Computed values

DFT-PBEsol run on cubic Cu in Fm-3m, atomic boron adsorbed on the (111) surface, unreconstructed, B step (close-packed, triangular microfacet), vicinal (332), terrace width 11.7 Å, 1 B per 7.6 Å of step, B in a mid-terrace hcp hollow bonded to 3 terrace Cu (remark: converged only to about 0.04 eV) finished: change in the work function from the clean surface's = 0.12 eV